Simulation summary

Crystal & System & Theory & Remark & Reaction energy per added molecule (from 0 to 0.6 per nm²) [eV] \\
\hline
clean (100) surface of TiN & inhibitor layer of benzaldehyde (bound by benzaldehyde → benzaldehyde*), cell footprint 1.78 nm² & RPBE//r2SCAN+rVV10 & r2SCAN+rVV10 missed its lab check on layers' densities and losses & 0.01 \\